DFT results

When Ag1 Al2 Li1 Se8 Sn2 (Imm2, orthorhombic) is calculated with Hartree-Fock (remark: doubtful: it includes the strain energy of another functional's geometry), the energy of mixing from AgAlSnSe4 and LiAlSnSe4 in the Imma structure is 3.683 meV/atom.